DFT results

compound & system & theory & solute-to-nearest-Cu distance for the Ni solute [Å] & Ni solute charge from Bader analysis [e] & Voronoi polyhedral volume of the Ni solute atom [Å3] \\
\hline
Ni at the Σ3 (112)[1-10] symmetric tilt grain boundary in fcc Cu & most stable site, one solute atom per 0.63 nm² & r2SCAN & 2.40 & -0.11 & 10.8 \\